Calculated properties

Calculations on Li on In's site in bixbyite In2O3 (Ia-3) (C2-symmetric In site, charge -2) with DFT-HSE06 (remark: rough, as an atom is too loosely held to be harmonic) yield a Li–O stretching force constant for the 2 nearest O neighbors of 0.3 eV/Å², a radial force constant per pair for the 3rd to 4th shortest Li–O distances of -1.0 eV/Å² and a bond-stretching force constant k between Li and its 5th through 6th closest O atoms of -1.0 eV/Å².

Calculations on a lithium substitutional on hafnium (Li(Hf)) in m-hafnium(IV) oxide (defect charge of -3) with DFT-PBEsol (remark: rough, as an atom is too loosely held to be harmonic) yield a Li–O stretching force constant for the 7th nearest O atom of -0.8 eV/Å².